Simulation summary

With r2SCAN+rVV10, we obtain for PbZr4C2Se in P-6m2, hexagonal a formation energy from the elements of -1.15 eV atom⁻¹. With SG4, we obtain for PbHg2STe2 in P3m1 a formation energy from the elements of -0.16 eV atom⁻¹. Calculations on Li2O in P42/mnm with r²SCAN yield a formation energy from the elements of -1.97 eV atom⁻¹. Experiment gives Li2O (cubic, Fm-3m) a formation enthalpy of -597.9 kJ/mol (298.15 K). Calculations on Rb2SbSeCl5 in I4mm, tetragonal with LDA (remark: doubtful: it includes the strain energy of another functional's geometry) yield a formation energy from the elements of -1.37 eV atom⁻¹. With HSE06+D3(BJ), we obtain for C4O6 in P21/c (remark: doubtful: it includes the strain energy of another functional's geometry) a formation energy from the elements of -0.72 eV atom⁻¹. Calculations on CoPtRh3Al3 in P4mm with r²SCAN yield a formation energy from the elements of -0.69 eV atom⁻¹. With GGA-PBEsol, we obtain for Ni5Pd in C2/m, monoclinic (spins ferromagnetic) a formation energy from the elements of 0.04 eV atom⁻¹. Calculations on TiBa3O5 in P-43m, cubic with LDA (remark: doubtful: it includes the strain energy of another functional's geometry) yield a formation energy from the elements of -3.11 eV atom⁻¹. Calculations on CrNb3 in P4/mmm, tetragonal with r2SCAN-L yield a formation energy from the elements of 0.07 eV atom⁻¹. Calculations on MnV2Ti in Fm-3m, cubic with HSE yield a formation energy from the elements of 0.48 eV atom⁻¹. Calculations on IrPtCuAl3 in Pmm2 with WC (remark: doubtful: it includes the strain energy of another functional's geometry) yield a formation energy from the elements of -0.18 eV atom⁻¹. Calculations on AgZrSc4 in P4/mmm, tetragonal with mBEEF (remark: doubtful: it includes the strain energy of another functional's geometry) yield a formation energy from the elements of -0.09 eV atom⁻¹. With LDA, we obtain for SnYGe in P6_3/mmc, hexagonal (remark: doubtful: it includes the strain energy of another functional's geometry) a formation energy from the elements of -0.38 eV atom⁻¹. With WC, we obtain for InSbSe2 in C2/c, monoclinic (remark: doubtful: it includes the strain energy of another functional's geometry) a formation energy from the elements of -0.25 eV atom⁻¹. Calculations on Pb2Co2Ir2FeMn in P-4m2, tetragonal with PET-OMat-S (machine-learned potential) yield a formation energy from the elements of 0.29 eV atom⁻¹. Calculations on trigonal silver fulminate (AgNCO) with OFR2 (remark: doubtful: it includes the strain energy of another functional's geometry) yield a formation energy from the elements of 0.34 eV atom⁻¹.